crystal; symmetry; functional; result; experiment
ScCuCaS₃; P2₁/m, #11; HSEsol; "calculated minimum vertical gap between the valence and conduction bands 2.53 eV; crystal density 3.38 g/cm3"; -
LuTaO4; P4/nbm; DFT-PBE; "crystal density 10.44 g/cm3; decomposition energy (negative if stable) 241 meV/atom; E_coh 7.11 eV atom⁻¹"; LuTaO4 (phase not stated): density = 9.75 g/cm³
TiCuKI₆; R3, #146; DFT-HSE06; calculated electronic band gap 1.57 eV; -
GaRh₃Er₂; R-3m, #166; DFT-r2SCAN; "crystal density 11.36 g/cm3; decomposition energy (negative if stable) -24 meV/atom; density of states at the Fermi level 0.42 per eV per atom"; -